First-principles data

1. Bi<sub>2</sub>O<sub>6</sub>Zn (space group P-31m): r²SCAN single-axis rms displacement u<sub>rms</sub> (Bi, 0 K) 0.029 Å, single-axis rms displacement u<sub>rms</sub> (Zn, 0 K) 0.048 Å, single-axis rms displacement u<sub>rms</sub> (O, 0 K) 0.056 Å
2. As<sub>2</sub>K<sub>2</sub>S<sub>6</sub>Sn (space group P-3): r2SCAN+rVV10 c<sub>v</sub> at 298 K 0.467 J/g·K
3. AlAsSSi (space group P3m1): r2SCAN+rVV10 rms thermal displacement of S atoms parallel to c at 298 K 0.127 Å, root mean square atomic displacement (S, ⊥ c, 298 K) 0.092 Å
4. CdGa<sub>4</sub>P<sub>4</sub>S (space group R3m), electrons in the conduction band: r2SCAN with spin–orbit coupling S (300 K, doping 1e+18 cm⁻³) -522 μV/K, S (300 K, doping 1e+19 cm⁻³) -328 μV/K, S (300 K, doping 1e+20 cm⁻³) -158 μV/K, S (300 K, doping 1e+21 cm⁻³) -44 μV/K
5. CaHgO<sub>2</sub> (space group R-3m), valence-band holes: r2SCAN with spin–orbit coupling maximum PF/τ at 300 K with a Seebeck coefficient of at least 100 μV/K in magnitude 9.1 ×10¹⁰ W/(m K² s)
6. tungsten(VI) oxide (space group P2<sub>1</sub>/c), absolute temperature 600 K: r²SCAN lattice thermal conductivity κ<sub>L</sub> in the a direction 5.7 W/m-K, lattice thermal conductivity along the b axis 4.4 W/m-K, lattice thermal conductivity along the c axis 3.3 W/m-K
7. AgBa<sub>2</sub>F<sub>8</sub> (space group Immm), absolute temperature 300 K: r²SCAN lattice thermal conductivity κ<sub>L</sub> in the a direction 1.2 W/m-K, lattice thermal conductivity along the b axis 1.5 W/m-K, lattice thermal conductivity along the c axis 1.0 W/m-K
8. Mn(H<sub>2</sub>PO<sub>4</sub>)<sub>2</sub>·2H<sub>2</sub>O (space group P2<sub>1</sub>/c): r2SCAN+U+rVV10 single-axis rms displacement u<sub>rms</sub> (Mn, 298 K) 0.101 Å, single-axis rms displacement u<sub>rms</sub> (H, 298 K) 0.166 Å, single-axis rms displacement u<sub>rms</sub> (P, 298 K) 0.101 Å, single-axis rms displacement u<sub>rms</sub> (O, 298 K) 0.132 Å
9. BeLiSb (space group P6<sub>3</sub>mc), electrons in the conduction band: HSE06 with spin–orbit coupling S (900 K, doping 1e+18 cm⁻³) -691 μV/K, S (900 K, doping 1e+19 cm⁻³) -502 μV/K, S (900 K, doping 1e+20 cm⁻³) -308 μV/K, S (900 K, doping 1e+21 cm⁻³) -148 μV/K
10. alpha″-Fe<sub>8</sub>N: r²SCAN mean on-site interatomic force constant (IFC) for Fe 185 N/m, mean on-site interatomic force constant (IFC) for N 264 N/m
11. AlCaPd (space group Pbcm): r²SCAN temperature coefficient of resistance (TCR) at 300 K 0.37 % per K, 77 K resistivity 2.9 micro-ohm cm, 8 nm wire resistivity at 300 K along the best of three axes 23 micro-ohm cm, current-weighted MFP at 300 K 12 nm, τ<sub>Drude</sub> (300 K) 18 fs, κ<sub>el</sub> at 300 K from the Wiedemann–Franz relation 38 W/m-K
12. MnO<sub>4</sub>Zn<sub>3</sub> (space group Pmn2<sub>1</sub>): HSE06 high-frequency dielectric constant ε<sub>∞</sub> 3.80, refractive index (RI) 1.95, birefringence 0.015, below-gap reflectance 0.104, high-frequency polarizability α<sub>∞</sub> 11.3 Å³ per formula unit
13. La3Au3Sb4 (space group I-43d): r2SCAN+rVV10 and r2SCAN peak center of the strongest Raman line 135 cm-1, area % of the strongest Raman peak 30, scattering efficiency of the strongest Raman-active phonon 40000 ×10⁻⁹ per cm per sr, sum of the scattering efficiencies of all Raman lines 140000 ×10⁻⁹ per cm per sr, mean optical dielectric constant 22.52
14. S<sub>6</sub>Sb<sub>3</sub>Sc (space group P2<sub>1</sub>/m), electrons in the conduction band: HSE06 with spin–orbit coupling S (900 K, doping 1e+18 cm⁻³) -608 μV/K, S (900 K, doping 1e+19 cm⁻³) -411 μV/K, S (900 K, doping 1e+20 cm⁻³) -216 μV/K, S (900 K, doping 1e+21 cm⁻³) -67 μV/K
15. CaAl2O4 (space group P21/m): r²SCAN m<sub>h</sub>* (Fröhlich model) 1.8 m_0, electron effective mass in the Fröhlich model 1.6 m_0
16. SrZn(OH)<sub>4</sub>·H<sub>2</sub>O (space group P-1): r²SCAN wavenumber of the most intense infrared band 2904 cm-1, intensity of the strongest infrared line 2872 km/mol, sum of infrared (IR) band intensities 8541 km/mol, highest infrared-active longitudinal optical mode frequency 3800 cm-1
17. La<sub>2</sub>MgO<sub>6</sub>Si (space group R-3), absolute temperature 300 K: r²SCAN third- to second-order force ratio F<sub>3</sub>/F<sub>2</sub> in percent at classical thermal displacements 11, percent of heat-carrying phonon scattering due to four-phonon processes 11, coherence contribution to lattice thermal conductivity in percent 8
18. zinc diphosphide (space group Pna2<sub>1</sub>): r2SCAN with spin–orbit coupling 900 K conductivity-to-relaxation-time ratio (undoped) 0.00056 ×10¹⁸ per Ω m s
19. Ba4GeSiS8 (space group Pmc21): r²SCAN powder d<sub>eff</sub> 0.71 pm/V, largest second-harmonic generation d coefficient for all-parallel polarisations 1.07 pm/V, Miller coefficient 0.012 pm/V
20. ZnGa2Te3S (space group P1): r2SCAN with spin–orbit coupling intrinsic σ/τ along the most conductive axis at 900 K 0.0024 ×10¹⁸ per Ω m s, electrical conductivity divided by relaxation time (undoped, second-best conducting axis, 900 K) 0.0019 ×10¹⁸ per Ω m s, undoped conductivity-to-relaxation-time ratio in the third most conductive principal direction at 900 K 0.00079 ×10¹⁸ per Ω m s
21. IrSSb (space group Pca2<sub>1</sub>), absolute temperature 600 K: r²SCAN 50% quantile of the κ<sub>L</sub>-weighted phonon frequency distribution for a 100 nm grain size 81 cm-1, 90% quantile of the κ<sub>L</sub>-weighted phonon frequency distribution for a 100 nm grain size 125 cm-1
22. O<sub>6</sub>P<sub>2</sub>Pd (space group Pmna), absolute temperature 600 K: r²SCAN lattice thermal conductivity κ<sub>L</sub> in the a direction 5.0 W/m-K, lattice thermal conductivity along the b axis 9.1 W/m-K, lattice thermal conductivity along the c axis 6.0 W/m-K
23. Sr2InGaO5 (space group Cmc21), at 600 K: r²SCAN median speed of the phonons responsible for heat conduction along the easiest heat-flow direction 2.0 km s⁻¹, median lifetime of the phonons responsible for heat conduction along the easiest heat-flow direction 2.1 ps
24. Be<sub>2</sub>(AsO<sub>4</sub>)(OH)·2H<sub>2</sub>O (space group P2<sub>1</sub>/c): r2SCAN+rVV10 c<sub>v</sub> at 298 K 0.900 J/g·K
25. TaPtAl (space group F-43m), electrons: HSE06 with spin–orbit coupling S (300 K, doping 1e+18 cm⁻³) -426 μV/K, S (300 K, doping 1e+19 cm⁻³) -233 μV/K, S (300 K, doping 1e+20 cm⁻³) -82 μV/K, S (300 K, doping 1e+21 cm⁻³) -22 μV/K
26. TlC3H2S (space group P-1), holes: HSE06 with spin–orbit coupling S (300 K, doping 1e+18 cm⁻³) 651 μV/K, S (300 K, doping 1e+19 cm⁻³) 453 μV/K, S (300 K, doping 1e+20 cm⁻³) 258 μV/K, S (300 K, doping 1e+21 cm⁻³) 78 μV/K
27. potassium lithium sulfate (space group P31c): r²SCAN high-frequency dielectric constant ε<sub>∞</sub> 2.19, lattice contribution to the static dielectric constant 2.97, refractive index (RI) 1.48, birefringence 0.002, below-gap reflectance 0.037, high-frequency polarizability α<sub>∞</sub> 6.66 Å³ per formula unit [observed: KLiSO4 (II, P63): size of the birefringence = 0.0006 (at 546.1 nm); KLiSO4 (hexagonal, P63): refractive index = 1.4723 (at 589 nm, in the basal plane)]
28. CuS<sub>3</sub>Sb (space group R-3), valence-band holes: r2SCAN with spin–orbit coupling (remark: The undoped crystal's own electrons and holes change the coefficient by 10 μV/K or more up to 10¹⁸ per cm³ at 300 K, up to 10¹⁹ at 600 K and up to 10²⁰ at 900 K, and the second set's often at heavier doping and lower temperature too. Those values, of which some even have their sign reversed, hang on the gap, and on giving electrons and holes the same relaxation time. r2SCAN usually makes a gap too narrow. HSE06 gives these bands a gap of 0.86 eV) S (600 K, doping 1e+18 cm⁻³) -89 μV/K, S (600 K, doping 1e+19 cm⁻³) 273 μV/K, S (600 K, doping 1e+20 cm⁻³) 309 μV/K, S (600 K, doping 1e+21 cm⁻³) 130 μV/K
29. ordered W<sub>0.75</sub>Mo<sub>0.25</sub>Se<sub>0.5</sub>S<sub>1.5</sub> (space group P3m1): r²SCAN refractive index n<sub>⊥</sub> for polarisation normal to c 3.750, n (E ∥ c) 2.408
30. Ge<sub>3</sub>O<sub>9</sub>RbTa (space group P-6c2): r²SCAN enthalpy of formation -2.21 eV/atom
31. B<sub>2</sub>Co<sub>2</sub>La (space group I4/mmm): r²SCAN unscreened plasma energy ħω_pl 3.8 eV, Fermi velocity v<sub>F</sub> (rms) 0.43 ×10⁶ m/s, logarithmic average phonon frequency ω<sub>log</sub> 24 meV, α²F(ω)/ω-weighted RMS phonon energy 38 meV, Eliashberg function moment 2∫ω α²F(ω) dω 490 meV², λ-weighted median phonon energy 20 meV
32. MnO<sub>5</sub>V<sub>2</sub> (space group Cmcm): r2SCAN+U ω<sub>max</sub> 794 cm-1, mean phonon frequency 374 cm-1, Debye characteristic temperature from the first moment of the phonon spectrum 718 K, widest phononic band gap 0 cm-1, ZPE 69.6 meV atom⁻¹, c<sub>v</sub> at 298 K 0.635 J/g·K